Computed values

When zirconium molybdenum nitride (ZrMoN) (No. 129) is calculated with the RPA on formation and cohesion (on r2SCAN's orbitals), the RPA atomization energy per atom is 6.89 eV/atom.

We ran the RPA on formation and cohesion (on r2SCAN's orbitals) on calcium titanium nitride (CaTi₂N₃) (No. 71) and found that its RPA atomization energy per atom is 5.68 eV/atom.

When ε-Ag3Sn (Pmmn) is calculated with the RPA on formation and cohesion (on r2SCAN's orbitals), the RPA atomization energy per atom is 2.91 eV/atom.

When zirconium aluminum carbide (ZrAl₄C₄) (No. 164) is calculated with the RPA on formation and cohesion (on r2SCAN's orbitals), the RPA atomization energy per atom is 5.71 eV/atom.

When BiCo2O6 (P-31m) is calculated with the RPA on formation and cohesion (on r2SCAN's orbitals), the RPA atomization energy per atom is 3.85 eV/atom.